DFT results

* LiPt₄Cd₃ (I4/mmm), on the lattice of Cd3Pt4In: optB86b-vdW average DOS within approximately ±0.2 eV of the Fermi level 0.320 states/eV per atom